Q: What does r²SCAN give for Na2MgCl4 [Cmmm] (remark: without LO-TO splitting)?
A: The highest zone-center phonon is 304 cm-1.

Task: estimate the PET-OMat-S (machine-learned potential) result for Hf2ZrTi3N6 [C2/m] (at 9 GPa) (remark: without LO-TO splitting).
Answer: highest zone-center phonon 576 cm-1

Task: estimate the LDA result for VF5 (vanadium pentafluoride) [Cc] (remark: without LO-TO splitting).
Answer: highest zone-center phonon 841 cm-1

Task: estimate the GGA-PBEsol result for Pd3Zn [Pm-3m] (+1.5% biaxial strain in the (001) plane) (remark: without LO-TO splitting).
Answer: highest zone-center phonon 230 cm-1

Q: What does r²SCAN give for Cu2InScSe3S [P1] (remark: without LO-TO splitting)?
A: The highest zone-center phonon is 344 cm-1.

Task: estimate the r²SCAN result for Li2TlAsBr6 [R-3] (remark: without LO-TO splitting).
Answer: highest zone-center phonon 275 cm-1

Task: estimate the SevenNet-l3i5 (machine-learned potential) result for Co3Si [Pm-3m] (+1.5% biaxial strain in the (111) plane) (remark: without LO-TO splitting).
Answer: highest zone-center phonon 290 cm-1

Task: estimate the GGA-PBEsol result for Mo2Si3C5 [R3m] (-1.5% uniaxial strain along [0001]) (remark: without LO-TO splitting).
Answer: highest zone-center phonon 808 cm-1

Q: What does rev-vdW-DF2 give for ZrSnS4 [P2/m] (remark: without LO-TO splitting)?
A: The highest zone-center phonon is 320 cm-1.

Q: What does r²SCAN+rVV10 give for PdTe (palladium monotelluride) [R-3m] (remark: without LO-TO splitting)?
A: The highest zone-center phonon is 202 cm-1.

Q: What does r²SCAN give for Li2PbTe3 [Imm2] (remark: without LO-TO splitting)?
A: The highest zone-center phonon is 334 cm-1.

Task: estimate the PET-OMAD-S (machine-learned potential) result for MoNb [Fd-3m] (remark: without LO-TO splitting).
Answer: highest zone-center phonon 249 cm-1

Q: What does MACE-MPA-0 (machine-learned potential) give for Mo2GaC MAX phase [P63/mmc] (-1% biaxial strain in the (0001) plane) (remark: without LO-TO splitting)?
A: The highest zone-center phonon is 430 cm-1.

Task: estimate the MACE-MPA-0 (machine-learned potential) result for AuZn5 [P-62m] (-1.5% biaxial strain in the (0001) plane, other dimensions held) (remark: without LO-TO splitting).
Answer: highest zone-center phonon 172 cm-1

Q: What does r²SCAN give for Zr3Pd4As4 [I-42m] (remark: without LO-TO splitting)?
A: The highest zone-center phonon is 237 cm-1.

Task: estimate the r²SCAN result for ordered In0.4Al0.6As0.6P0.4 [Imm2] (at 2 GPa) (remark: without LO-TO splitting).
Answer: highest zone-center phonon 430 cm-1